Simulation summary

Compound, Symmetry, System, Functional, Remark, Result
an O vacancy near the interface of amorphous Al2O3 on ZnO(11-20), -, "2.4 Å into the ZnO from interface 2, at a site bonded to 4 Zn", HSE06, one site in one model; not converged with the cell's size; this method missed its lab check; includes rebonding, mass-weighted displacement ΔQ between the charge states (+2/0) 11.1 amu^½ Å
C, "Fd-3m, No. 227", "substitutional cadmium (CdC), overall spin moment 1 μB when the defect charge is -1, 0 μB when it is -2", r2SCAN, -, mass-weighted displacement ΔQ between the charge states (-1/-2) 0.56 amu^½ Å; largest displacement of an atom between the charge states (-1/-2) 0.04 Å
InGaZnO4, P2/m, "Al on Ga's site next to interstitial O, with its cations ordered, net spin 1 μB at charge +1 and 0 μB at charge 0", r2SCAN, one charge would lose its carrier to a band, mass-weighted displacement ΔQ between the charge states (+1/0) 2.54 amu^½ Å; largest displacement of an atom between the charge states (+1/0) 0.12 Å
HfZrO4, Pc, "Sc on Hf's site next to a vacancy of O, on the O site with 2 Hf + 1 Zr neighbours at a mean 2.11 Å, net spin 1 μB at charge 0 and 0 μB at charge -1, in a metastable form at charge -1", HSE06, -, mass-weighted displacement ΔQ between the charge states (0/-1) 2.34 amu^½ Å; largest displacement of an atom between the charge states (0/-1) 0.12 Å
4H-CSi, -, "fluorine interstitial defect next to magnesium incorporated on the silicon sublattice (F(i)–Mg(Si)), Si_h site, net magnetic moment 0 μB at q = -1 and 1 μB at q = -2, not the lowest-energy form but a metastable one at q = -1", DD-r²SCAN, one charge is never the lowest (negative U), mass-weighted displacement ΔQ between the charge states (-1/-2) 9.06 amu^½ Å; largest displacement of an atom between the charge states (-1/-2) 1.90 Å
hafnon (HfO4Si), -, "iron incorporated on the hafnium sublattice (FeHf), net magnetization 7 μB (q = +1), 6 μB (q = 0), metastable geometry for q = 0", r2SCAN, one charge would lose its carrier to a band; depends on the cell's size, mass-weighted displacement ΔQ between the charge states (+1/0) 1.71 amu^½ Å; largest displacement of an atom between the charge states (+1/0) 0.18 Å
near-interface O_i at the GaN(0001)/HfO2 interface, -, "5.4 Å into the GaN from interface 2, the N face, (000-1), of GaN against HfO2, bonded to 4 Ga at charge +2, bonded to 2 Ga + 1 N at charge 0", HSE06, one site in one model; includes a wider rearrangement of the stack; the defect moves or rebonds away from this site; this method missed its lab check; includes rebonding, mass-weighted displacement ΔQ between the charge states (+2/0) 20.2 amu^½ Å
monoclinic HfO2, "P21/c, No. 14", "oxygen vacancy next to silicon incorporated on the hafnium sublattice (VO–SiHf), 3-fold Hf-coordinated O site, mean distance 2.08 Å, total magnetic moment 1 μB for q = +1 and 0 μB for q = 0, metastable configuration for q = +1", DD-r²SCAN, one charge is never the lowest (negative U), mass-weighted displacement ΔQ between the charge states (+1/0) 3.34 amu^½ Å; largest displacement of an atom between the charge states (+1/0) 0.34 Å
Si, -, "native silicon interstitial next to substitutional aluminum (Si(i)–Al(Si)), overall spin moment 1 μB when the defect charge is +2, 0 μB when it is +1", HISS, it has rearranged away from the named sites, mass-weighted displacement ΔQ between the charge states (+2/+1) 0.27 amu^½ Å; largest displacement of an atom between the charge states (+2/+1) 0.01 Å
zinc-blende ZnS, F-43m, "vacancy of Zn, net spin 1 μB at charge +1 and 0 μB at charge 0", r2SCAN, the spin is unsure; one charge would lose its carrier to a band, mass-weighted displacement ΔQ between the charge states (+1/0) 1.46 amu^½ Å; largest displacement of an atom between the charge states (+1/0) 0.09 Å
alpha-Al2O3, -, "platinum interstitial defect (Pt(i)), net magnetization 1 μB (q = -1), 0 μB (q = -2), metastable geometry for q = -1", r2SCAN, one charge is never the lowest (negative U), mass-weighted displacement ΔQ between the charge states (-1/-2) 5.53 amu^½ Å; largest displacement of an atom between the charge states (-1/-2) 0.75 Å
interstitial O near the interfaces of ZrO2 on an interfacial SiO2 layer on Si(001), -, "1.5 Å into the amorphous SiO2 from interface 3, the second interface of SiO2 with ZrO2, bonded to 1 O + 1 Si at charge 0, bonded to 2 Si at charge -2", HSE06, one site in one model; one charge is only metastable; not converged with the cell's size; this method missed its lab check; includes rebonding, mass-weighted displacement ΔQ between the charge states (0/-1) 6.9 amu^½ Å
AsGa, -, "gallium vacancy next to beryllium incorporated on the gallium sublattice (VGa–BeGa), net magnetization 3 μB (q = -1), 2 μB (q = -2), metastable geometry for q = -1", r2SCAN, the spin is unsure; the pair isn't bound at some charges, mass-weighted displacement ΔQ between the charge states (-1/-2) 2.47 amu^½ Å; largest displacement of an atom between the charge states (-1/-2) 0.13 Å
Ge, -, "substitutional sulfur next to substitutional carbon (SGe–CGe), overall spin moment 1 μB when the defect charge is +1, 0 μB when it is 0", HISS, -, mass-weighted displacement ΔQ between the charge states (+1/0) 1.55 amu^½ Å; largest displacement of an atom between the charge states (+1/0) 0.07 Å
alpha-quartz O2Si, "P3221, No. 154", "hydrogen interstitial defect next to an oxygen vacancy (H(i)–V(O)), overall spin moment 0 μB when the defect charge is +1, 1 μB when it is 0", DD-r²SCAN, one charge is never the lowest (negative U), mass-weighted displacement ΔQ between the charge states (+1/0) 10.09 amu^½ Å; largest displacement of an atom between the charge states (+1/0) 0.84 Å
cassiterite (O2Sn), -, "titanium incorporated on the tin sublattice (TiSn), overall spin moment 1 μB when the defect charge is +1, 0 μB when it is 0", DD-r²SCAN, -, mass-weighted displacement ΔQ between the charge states (+1/0) 3.17 amu^½ Å; largest displacement of an atom between the charge states (+1/0) 0.24 Å
single O vacancy near where Al2O3 meets the In-terminated (001) face of InAs, -, "3.2 Å into the amorphous Al2O3 from interface 2, the lower cation-terminated (001) face of InAs against Al2O3, at a site bonded to 3 Al", HSE06, one site in one model; one charge is only metastable; includes a wider rearrangement of the stack; a nearby site is lower; a lower state of another sort isn't counted; a lower structure may be missing; this method missed its lab check; includes rebonding, mass-weighted displacement ΔQ between the charge states (+2/+1) 20.6 amu^½ Å
near-interface H_i at the GaN(1-100)/SiO2 interface, -, "amorphous SiO2 layer, 4.6 Å away from interface 1, bonded to 1 oxygen when the charge is +1 and to 1 silicon when it is -1", HSE06, one site in one model; one charge is only metastable; its depth differs with its charge; this method missed its lab check; includes rebonding, mass-weighted displacement ΔQ between the charge states (+1/0) 4.4 amu^½ Å
GaN, -, "boron incorporated on the gallium sublattice next to arsenic incorporated on the nitrogen sublattice (BGa–AsN), overall spin moment 0 μB when the defect charge is +2, 1 μB when it is +1", DD-r²SCAN, -, mass-weighted displacement ΔQ between the charge states (+2/+1) 4.85 amu^½ Å; largest displacement of an atom between the charge states (+2/+1) 0.61 Å
CdTe, -, "palladium incorporated on the cadmium sublattice (PdCd), overall spin moment 3 μB when the defect charge is +1, 2 μB when it is 0", DD-r²SCAN, -, mass-weighted displacement ΔQ between the charge states (+1/0) 5.94 amu^½ Å; largest displacement of an atom between the charge states (+1/0) 0.20 Å
interstitial H near the interface of GeO2 on Ge(111), -, "2.2 Å into the amorphous GeO2 from interface 1, bonded to 1 O at charge +1, bonded to 1 O at charge -1", HSE06, "one site in one model; a metastable level; includes a wider rearrangement of the stack; the H stays a proton, with its electrons on the stack's own atoms; this method missed its lab check; includes rebonding", mass-weighted displacement ΔQ between the charge states (0/-1) 23.8 amu^½ Å
sinoite (N2OSi2), -, "chromium incorporated on the silicon sublattice (CrSi), overall spin moment 2 μB when the defect charge is 0, 3 μB when it is -1", HISS, -, mass-weighted displacement ΔQ between the charge states (0/-1) 2.00 amu^½ Å; largest displacement of an atom between the charge states (0/-1) 0.32 Å
c-BN, -, "nitrogen-on-boron antisite (NB), overall spin moment 0 μB when the defect charge is +2, 1 μB when it is +1", r2SCAN, -, mass-weighted displacement ΔQ between the charge states (+2/+1) 1.66 amu^½ Å; largest displacement of an atom between the charge states (+2/+1) 0.29 Å
hexagonal La2O3, "P-3m1, No. 164", "nickel incorporated on the lanthanum sublattice (NiLa), overall spin moment 5 μB when the defect charge is +2, 4 μB when it is +1", r2SCAN, the same atoms are lower as another defect; the spin is unsure, mass-weighted displacement ΔQ between the charge states (+2/+1) 1.97 amu^½ Å; largest displacement of an atom between the charge states (+2/+1) 0.19 Å
oxygen vacancy near the Si4O5N2/Si(001) interface, -, "d = 4.7 Å from interface 1 into a-Si4O5N2, local coordination 2 × Si", HSE06, one site in one model; the defect moves or rebonds away from this site; its rebonding leaves an atom further out short of a bond; this method missed its lab check; includes rebonding, mass-weighted displacement ΔQ between the charge states (+1/0) 13.4 amu^½ Å
beta-N4Si3, -, "nitrogen vacancy next to titanium incorporated on the silicon sublattice (VN–TiSi), 3-fold Si-coordinated N site, mean distance 1.74 Å, total magnetic moment 0 μB for q = -1 and 1 μB for q = -2, metastable configuration for q = -1", DD-r²SCAN, -, mass-weighted displacement ΔQ between the charge states (-1/-2) 0.94 amu^½ Å; largest displacement of an atom between the charge states (-1/-2) 0.09 Å
an O vacancy near the interface of amorphous SiO2 on β-Ga2O3(010), -, "2.4 Å into the β-Ga2O3 from interface 1, at a site bonded to 4 Ga", HSE06, one site in one model; this method missed its lab check; includes rebonding, mass-weighted displacement ΔQ between the charge states (+2/0) 16.1 amu^½ Å
MgO, -, "technetium incorporated on the magnesium sublattice (TcMg), overall spin moment 1 μB when the defect charge is 0, 0 μB when it is -1", HISS, -, mass-weighted displacement ΔQ between the charge states (0/-1) 1.14 amu^½ Å; largest displacement of an atom between the charge states (0/-1) 0.09 Å
near-interface O_i at the GaN(0001)/Al2O3 interface, -, "0.0 Å into the GaN from interface 2, the N face, (000-1), of GaN against Al2O3, bonded to 3 Ga at charge +2, bonded to 3 Al at charge -2", HSE06, one site in one model; includes a wider rearrangement of the stack; the defect moves or rebonds away from this site; its depth differs with its charge; this method missed its lab check; includes rebonding, mass-weighted displacement ΔQ between the charge states (+2/0) 22.3 amu^½ Å
H interstitial near the m-ZrO2(001)/a-SiO2 interface, -, "amorphous SiO2 layer, 1.5 Å away from interface 1, bonded to 1 oxygen when the charge is +1 and to 1 silicon when it is -1", HSE06, one site in one model; includes a wider rearrangement of the stack; not converged with the cell's size; its depth differs with its charge; this method missed its lab check; includes rebonding, mass-weighted displacement ΔQ between the charge states (+1/-1) 24.3 amu^½ Å
wurtzite AlN, P63mc, "Sc on Al's site next to interstitial H, net spin 1 μB at charge 0 and 0 μB at charge -1", HSE06, one charge is never the lowest (negative U), mass-weighted displacement ΔQ between the charge states (0/-1) 1.43 amu^½ Å; largest displacement of an atom between the charge states (0/-1) 0.27 Å
β-Ga2O3, "C2/m, No. 12", "gallium vacancy next to fluorine incorporated on the oxygen sublattice (VGa–FO), CN(Ga site) = 4 O at 1.84 Å on average, CN(O site) = 3 Ga at 1.91 Å on average, total moment 1 μ_B in the -1 charge state and 0 μ_B in the -2 charge state, using the metastable structure of the -1 charge state", r2SCAN, -, mass-weighted displacement ΔQ between the charge states (-1/-2) 2.04 amu^½ Å; largest displacement of an atom between the charge states (-1/-2) 0.11 Å